DFT results

Compound	System	Functional	Remark	Binding energy of H relative to interstitial H at 4.9 Å into the amorphous InGa3Zn2O8, positive for bound, EF at the a-InGa3Zn2O8 VBM [eV]	Hydrogen binding energy with respect to interstitial H 4.9 Å into amorphous InGa3Zn2O8 (positive = bound), Fermi level at the conduction-band minimum of amorphous InGa3Zn2O8 [eV]
W_Ga + H near the interface of amorphous HfO2 on amorphous InGa3Zn2O8	1.5 Å into the amorphous InGa3Zn2O8 from interface 1	r2SCAN	one site in one model; includes a wider rearrangement of the stack; not checked against measurements	0.54	0.54